{"compound": "tetragonal Be1 Na2 S4 Ti1", "space_group": "I4̄", "method": "r²SCAN", "formation energy [eV/atom]": -1.35}
{"compound": "orthorhombic Ir2 Mg8 Ru1", "space_group": "Immm", "method": "r²SCAN", "formation energy [eV/atom]": -0.22}
{"compound": "tetragonal B2 Fe1 Rh5 Sc2", "space_group": "P4/mbm", "method": "r²SCAN", "formation energy [eV/atom]": -0.81}
{"compound": "trigonal Br3 Cl1 H2 Pu2", "space_group": "P3m1", "method": "r²SCAN+rVV10", "formation energy [eV/atom]": -1.63}
{"compound": "orthorhombic Al2 Mg8 Zn1", "space_group": "Immm", "method": "r²SCAN", "formation energy [eV/atom]": 0.01}
{"compound": "tetragonal Ga5 Rh1 U1", "space_group": "P4/mmm", "method": "r²SCAN", "formation energy [eV/atom]": -0.55}
{"compound": "orthorhombic La3 O6 Zn1", "space_group": "Cmc2₁", "method": "r²SCAN", "formation energy [eV/atom]": -3.02}
{"compound": "Ni3AuSb8", "space_group": "R-3", "method": "r²SCAN", "formation energy [eV/atom]": -0.14}
{"compound": "rhombohedral tristrontium dinitride", "space_group": "R3̄c", "method": "r²SCAN", "formation energy [eV/atom]": -0.65, "experiment": "Sr3N2 (phase not stated): formation enthalpy -91.4 kcal/mol (298 K)"}
{"compound": "trigonal Cl2 Eu1 H2 Ni1 O2", "space_group": "P3m1", "method": "r²SCAN+U+rVV10", "formation energy [eV/atom]": -1.60}
{"compound": "MgMnVO4", "space_group": "C2221", "method": "r²SCAN+U", "formation energy [eV/atom]": -2.55}
{"compound": "orthorhombic Cu1 Li1 S2 Se1 Zr1", "space_group": "Cmcm", "method": "r²SCAN", "formation energy [eV/atom]": -1.31}